Simulation summary

| Crystal | Space group | System | Theory | Remark | Result |
|---|---|---|---|---|---|
| gallium arsenide GaAs | F4̄3m, no. 216 | ordered N-for-As substitution (1 per 8 As sites), Ga₈As₇N (F4̄3m), uncharged cell, stretched in the [111] direction with all other strains free to relax | DFT-r2SCAN | - | d(Ga–N) of the most stretched bond at tensile strain ε = 6.2% 2.405 Å |
| elementary step MoI₄* → MoI₃* + I* on Si-covered Mo(110) with 10.7 preadsorbed Si atoms per nm² | - | 1.12 nm² of surface per periodic cell | RPBE//rev-vdW-DF2 | an adsorbed state may be short-lived | activation barrier relative to the adsorbed reactant 0.03 eV |
| reaction HfH(cyclo[CCHCHCHCH])Cp(NH)Cl* → HfH(cyclo[CCHCHCHCH])Cp(NH)* + Cl* on Hf/N-terminated HfN(100) | - | - | r2SCAN+rVV10//rev-vdW-DF2 | the same calculation in rev-vdW-DF2 missed its lab check | activation barrier relative to the adsorbed reactant 0.18 eV |
| gas-phase oxidative addition Rh(hfac)(CO)2 + N2H4 → Rh(hfac)(NH2)2(CO)2 | - | hfac: hexafluoroacetylacetonate | ωB97X-D3(BJ) | a species has a lower, rearranged form | Rh Hirshfeld charge (product) 0.50 e |
| Al3Ni | Pnma | rearranged defect that replaces one Al with N | r2SCAN + defect scattering theory | not checked against measurements | isotropic average of the dilute-limit defect resistivity per at.% 54.0 μΩ cm per at.%; dρ_0,a/dc (c → 0) 56.0 μΩ cm per at.%; Δρ_0,b/c in the dilute limit 42.5 μΩ cm per at.%; dilute-limit defect resistivity per at.% for current along c 63.6 μΩ cm per at.% |
| the aqueous cleavage of the Zr-O bond of Zr(OH)3-OZr(OH)3 (a cluster model of ZrO2) by acid hydrolysis with H3O⁺ | - | 1 further explicit water, etchant at 1 mol/L, hydrolysis | ωB97M-V/C-PCM//B3LYP-D4 | this method missed its lab check; a structure keeps a stray imaginary mode; includes the metal's uptake of water; the metal may hold too few waters; with so few waters the separated reactants lie too high, so the etchant seems too reactive; forms with a further bridge, which can be much lower, were left out | ΔG_RC relative to isolated reactants (T = 25 °C) -99.6 kJ mol⁻¹ |
| layer-ordered wurtzite AlN with Y on 25% of cation sites, all in every second (0001) cation layer | - | mechanically free, Al₃₆Y₁₂N₄₈ cell, lowest of the unconstrained pathways found for reversing the polarization of 48 formula units | DFT-PBEsol | not checked against measurements | polarisation switching barrier 60.6 meV per formula unit |
| gas-phase activation of H₂O by Cu(acac) to give the oxidative addition product CuH(acac)(OH) | - | acac: acetylacetonate | PBE0-D3(BJ)//ωB97X-D3(BJ) | the same calculation in ωB97M-V missed its lab check on activation energies | enthalpy of the singlet transition state relative to the separated reactants at 298 K 94.8 kJ mol⁻¹ |
| amorphous indium zinc oxide with an atomic In:Zn ratio of 5:1 | - | O atom (bonded to 3 In and 1 Zn at 2.03 to 2.24 Å), undefected host, quenched structure no. 7 | DFT-r2SCAN | such values missed their lab check; a learned potential made the glass | ¹⁷O quadrupolar coupling constant C_Q 2.79 MHz; asymmetry η_Q of the quadrupole coupling tensor 0.76 |
| single Zn adatom at a close-packed step on the Rh(100) surface | - | - | transition-state theory on PBEsol | the same calculation in r2SCAN+rVV10 missed its lab check on barriers | terrace hopping rate per path at 25 °C 22 s⁻¹; terrace hopping rate per path at 100 °C 4100 s⁻¹; terrace hopping rate per path at 250 °C 1.6e+06 s⁻¹; terrace hopping rate per path at 400 °C 4.2e+07 s⁻¹ |
| vacant Si site near the interface of SiO₂ on 4H-SiC(11̄00) | - | distance to interface 1: 5.5 Å, within 4H-SiC, site coordination: 4 C | DFT-r2SCAN | one site in one model; the defect moves or rebonds away from this site; the same calculation in HSE06 missed its lab check | U_eff (q = +1) 0.79 eV; U_eff (q = 0) -0.31 eV; U_eff (q = -1) 0.75 eV |
| tetragonal iridium oxide IrO₂ | P4₂/mnm, no. 136 | V_O–N complex, N coordinated by 3 Ir and 1 O | DFT-r2SCAN | - | shortest nitrogen-iridium distance 1.89 Å; shortest nitrogen-oxygen distance 2.43 Å; off-centre distance of nitrogen from the closest ideal oxygen site (vacated) 0.01 Å |